Computed values

When an O atom (bonded to 2 In and 2 Ga; 3.01 Å from the defect) at interstitial H (charge -1; as a hydroxyl; nearest metals Ga at 2.4 Å, Zn at 2.4 Å, In at 2.5 Å, In at 2.8 Å and Ga at 3.3 Å) in a-InGaZnO₄ (cooling rate 3 K/ps) is calculated with LAK on r2SCAN geometries (remark: such values missed their lab check; a learned potential made the glass; it may ionize in a larger cell; metals trap two of the electrons, and in HSE06 such forms are almost never as stable as charge +1; includes a lasting rearrangement of the glass), the ¹⁷O quadrupole coupling C_Q (eQV_zz/h) is 2.53 MHz.